When ThNi4Al (space group Cmmm) (partner: Mg(0001)) is calculated with r2SCAN meta-GGA, the W_adh with Mg(0001) (DFT, r²SCAN) is 2.08 J m-2 and the r2SCAN wetting ratio with Mg(0001) is 1.70.